Computed values

## thermal atomic layer deposition of ruthenium on Ru(0001) from (2,4-dimethylpentadienyl)(ethylcyclopentadienyl)ruthenium and then CH3OH, doses: 10 Pa for 2 s then 100 Pa for 10 s, with 5 s purges, dmpd: 2,4-dimethylpentadienyl
a mean-field microkinetic model on RPBE//rev-vdW-DF2 (worse than guessing on published processes) results
remark: this model missed its lab check; the model has no sink for the precursor's carbon, so any that stays limits growth; no growth of Ru; that may be false, as this functional puts deposition too far uphill
net Ru growth per cycle (100 °C): 0.00 atoms/nm²
net Ru growth per cycle (200 °C): 0.00 atoms/nm²
net Ru growth per cycle (300 °C): 0.00 atoms/nm²
net Ru growth per cycle (400 °C): 0.00 atoms/nm²